When a (110) slab of NiFe (parent-cubic {100} orientation, thickness of about 9 Å, with replacement of the outermost iron by manganese) is calculated with DFT-PBE (remark: doubtful), the spin polarisation near the Fermi level is -56.37 %. We ran DFT-PBEsol on a rhombohedral CoNi(11-20) slab in No. 166 (7.3 Å thick layer) (remark: doubtful) and found that its spin polarisation near the Fermi level is -70.42 %. When the (111) face of awaruite (Ni3Fe) (4.0 Å thick layer) is calculated with PW91 (remark: doubtful), the spin polarisation near the Fermi level is -72.82 %.